| Formula | Symmetry | System | Method | Remark | Result |
|---|---|---|---|---|---|
| 2H-niobium diselenide | - | substitutional Sb impurity at the Se site (SbSe), substituted fraction x = 1/36 | rev-vdW-DF2 | doubtful: the cells may differ in a second way, such as a distortion that only some of them made, so their differences needn't come from the stated change | average DOS within approximately ±0.4 eV of the Fermi level 0.717 states/eV per atom |
| Ir3Ta2Mg2 | R-3m | - | PBEsol | - | average DOS within approximately ±0.4 eV of the Fermi level 0.390 states/eV per atom |
| Ga6Fe6Mn | Immm | neutral vacant Fe site (VFe) (site 2 of 2), 26-atom supercell | r2SCAN | - | average DOS within approximately ±0.4 eV of the Fermi level 0.480 states/eV per atom; spin polarization near EF -28.27 %; total spin magnetic moment of the cell 32.26 μ_B; maximum spin magnetic moment on a single atom 3.964 μ_B |
| Au2In3P5 | C2/m | - | PBEsol+D3(BJ) | - | average DOS within approximately ±0.4 eV of the Fermi level 0.460 states/eV per atom |
| Ta5V2C7 | R-3m | P substituting for C (site 4 of 4), 14.3% P | BEEF-vdW | - | average DOS within approximately ±0.4 eV of the Fermi level 0.449 states/eV per atom |
| Co2Hf3Ge4 | C2/m | Si substituting for Ge (3-fold site), 1 in 16 | PBEsol | - | average DOS within approximately ±0.4 eV of the Fermi level 0.557 states/eV per atom; spin polarization near EF -0.14 %; total spin magnetic moment of the cell 0.158 μ_B; maximum spin magnetic moment on a single atom 0.261 μ_B |
| TaCs2F2Br4 | C2/m | - | r2SCAN | - | average DOS within approximately ±0.4 eV of the Fermi level 0.300 states/eV per atom |
| La8As4PSe3 | R-3m | neutral vacant As site (VAs) (site 2 of 2), 32-atom supercell | r2SCAN | - | average DOS within approximately ±0.4 eV of the Fermi level 0.428 states/eV per atom |
| In5Co | I4/mcm | - | rMS-RPBEl | - | average DOS within approximately ±0.4 eV of the Fermi level 0.465 states/eV per atom |
| Ga2CuV | P4/mmm | neutral vanadium-on-Cu antisite defect, 32-atom supercell | PBEsol | - | average DOS within approximately ±0.4 eV of the Fermi level 0.511 states/eV per atom |
| Hf3Ge2 | P4/mbm | substitutional Mn impurity at the Hf site (MnHf) (6-fold site), substituted fraction x = 1/18 | HSE06 | - | average DOS within approximately ±0.4 eV of the Fermi level 0.459 states/eV per atom; spin polarization near EF -0.85 %; total spin magnetic moment of the cell 2.713 μ_B; maximum spin magnetic moment on a single atom 4.189 μ_B |
| CaCr2B6 | Immm | - | HSE06 | - | average DOS within approximately ±0.4 eV of the Fermi level 0.310 states/eV per atom |